Task: estimate the r2SCAN+D3(BJ) result for IMg2P [R3m, rhombohedral].
Answer: V/N 29.4 A^3/atom